First-principles data

Compound  Space group  System  Method  Remark  Result  expt.
Rh3AgCu4  No. 156  -  GGA-PBEsol  -  N(E) within ~0.4 eV of EF 0.872 states/eV per atom; spin polarisation of the electronic states near the Fermi level -2.46 %  -
AuAgAl(11-20) surface  No. 160  5.9-Å-thick slab  r2SCAN+rVV10  -  N(E) within ~0.2 eV of EF 0.272 states/eV per atom  -
ScTaC2  No. 166  -  PET-OMat-S (machine-learned potential)  -  minimum optical phonon frequency ω_min at the Γ point (imaginary modes negative) 167.9 cm⁻¹  -
CoPdGeSi(001) surface  No. 4  14.1-Å-thick slab  GGA-PBE  doubtful: it includes the strain energy of another functional's geometry  surface energy per unit area 0.7 J/m²  -
In2AlSb3(100) surface  No. 119  6.9-Å-thick slab  GGA-PBE  -  surface energy per unit area 0.4 J/m²  -
MoGeSi(100) surface  No. 31  6.8-Å-thick slab  r²SCAN  -  N(E) within ~0.2 eV of EF 0.326 states/eV per atom  -
SnGeSe2  Pmc21  -  rVV10  -  length of lattice vector a 4.081 angstrom; cell parameter along the b axis 4.578 angstrom; lattice constant c 11.53 angstrom  -
gallium antimonide  -  -  GGA-PBEsol  doubtful: the smearing may have much effect on the result  compression modulus 47 GPa  bulk modulus 56.3 GPa (zincblende)